Simulation summary

Compound, Symmetry, Case, experiment, Method, Remark, Result
CsScSe2, C2/c, -, -, DFT-HSE06, -, net spin moment 0.00 μB/atom
CsSc9Se12, P31m, -, -, DFT-r2SCAN, -, net spin moment 0.00 μB/atom
monoclinic Gd2MoO6, -, -, -, DFT-r2SCAN, without LO-TO splitting, highest phonon wavenumber at q = 0 (without LO–TO splitting) 867 cm^-1
niobium monoboride, Cmcm, -, "NbB (δ, orthorhombic, Cmcm): density 7.57 g/cm³ (theoretical density)", DFT-r2SCAN, -, crystal density 7.46 g/cc; cohesive energy 7.08 eV atom⁻¹; DOS at E_F 0.22 per eV per atom
NbSCl, Pmmn, -, -, vdW-DF3-opt2, -, crystal density 4.61 g/cc; decomposition energy (negative if stable) 69 meV atom⁻¹; DOS at E_F 0.40 per eV per atom
Ti8Sn15TeO48, Cmm2, -, -, G0W0 with spin-orbit coupling, -, theoretical energy band gap 2.89 eV
Ca6GeO8, Fm-3m, -, -, DFT-HSE06, -, theoretical minimum direct band gap 4.38 eV; crystal density 3.53 g/cc; decomposition energy (negative if stable) 72 meV atom⁻¹
chromium diselenide, C2/m, -, -, DFT-r2SCAN, -, K_0 25 GPa
Li3SiS, R-3m, -, -, DFT-r2SCAN, -, heat of formation -0.94 eV atom⁻¹
NaZr3O2N2, P63/mmc, -, -, DFT-r2SCAN, -, net spin moment 0.00 μB/atom
As2Te2S, R-3m, -, -, r2SCAN+rVV10, -, crystal density 5.65 g/cc; decomposition energy (negative if stable) 28 meV atom⁻¹; cohesive energy 2.87 eV atom⁻¹
LaO, P-3m1, (0001) surface, -, r2SCAN+rVV10, -, specific surface energy 0.84 J m-2